First-principles data

- W2MgO6 (Pmn21, No. 31): r²SCAN+U E_form -2.27 eV atom⁻¹
- Ba3SrAg4 (Pm): r2SCAN E_form -0.27 eV atom⁻¹
- scheelite NbGdO4: r2SCAN E_form -3.41 eV atom⁻¹
- Rb3SeO4F (P-43m, No. 215): r2SCAN E_form -1.82 eV atom⁻¹
- CuPt2Ni9 (P4/mmm, No. 123): r2SCAN E_form -0.04 eV atom⁻¹
- LaNp2O6 (P-1): r²SCAN+U E_form -3.60 eV atom⁻¹
- Pt3Pd12Rh (P4/mmm, No. 123): r2SCAN E_form 0.00 eV atom⁻¹
- AuYCaTe2Se (Cmcm, No. 63): r²SCAN+rVV10 E_form -1.39 eV atom⁻¹
- SnHBr3 (P21/c): r²SCAN+rVV10 E_form -0.57 eV atom⁻¹
- AuEuCaN (Cmcm, No. 63): r2SCAN E_form -0.99 eV atom⁻¹
- SrNaI2Br (P21/m, No. 11): r²SCAN+rVV10 E_form -1.85 eV atom⁻¹
- VHfSb (I4/mmm, No. 139): r2SCAN E_form -0.43 eV atom⁻¹